First-principles data

Compound, Case, Functional, Remark, Result
the gas-phase reaction Hf(iPr)Cl3 → HfHCl3 + propene, -, PBE0-D3(BJ), not checked against measurements, ΔH(298 K) of reaction 134.8 kJ mol⁻¹; reaction entropy at 298 K and 1 bar 159 J/(mol K)
the gas-phase protolysis MoF5 + HCl → MoClF4 + HF, -, PBE0-D3(BJ)//ωB97X-D3(BJ), the same calculation in ωB97M-V missed its lab check on transition metals' reaction enthalpies, molar reaction enthalpy ΔrH at T = 298 K -7.2 kJ mol⁻¹
the gas-phase reaction Rh(Me-amd)(CO)2 + H2 → RhH(CO)2 + HMe-amd, "Me-amd: N,N'-dimethylacetamidinato", CCSD(T)//PBE0-D3(BJ), not checked against measurements, ΔH(298 K) of reaction 138.0 kJ mol⁻¹
gas-phase reaction CH3CH2SH + Si(O)(OSiH3)2 → Si(OH)(OSiH3)2(SCH2CH3), "second reactant: a molecular model of a silanone, which is an Si=O; surface modeled: silica", PBE0-D3(BJ)//ωB97X-D3(BJ), not checked against measurements, molar reaction enthalpy ΔrH at T = 298 K -255.0 kJ mol⁻¹
the gas-phase ligand exchange CuCl + SiH2Cl2 → CuH + SiHCl3, -, r²SCAN-D4//ωB97X-D3(BJ), not checked against measurements, molar reaction enthalpy ΔrH at T = 298 K 15.0 kJ mol⁻¹
gas-phase reaction Al(C2H5)2Cl → Al(C2H5) + CH3CH2Cl, -, ωB97M-V//PBE0-D3(BJ), not checked against measurements, enthalpy change for the reaction at 298 K 321.8 kJ mol⁻¹
gas-phase reaction MoH2(EtCp)2 → MoH(EtCp)2 + H, -, r²SCAN+rVV10//PBE0-D3(BJ), not checked against measurements, enthalpy change for the reaction at 298 K 275.5 kJ mol⁻¹
gas-phase reaction SiH2(NMe2)2 → SiH3(NMe2) + MeN=CH2, -, ωB97M-V//PBE0-D3(BJ), not checked against measurements, ΔH(298 K) of reaction 162.7 kJ mol⁻¹; Gibbs free energy change of the reaction at 298 K and 1 bar 111 kJ mol⁻¹; Gibbs free energy change of the reaction at 500 K and 1 bar 73 kJ mol⁻¹; Gibbs free energy change of the reaction at 700 K and 1 bar 36 kJ mol⁻¹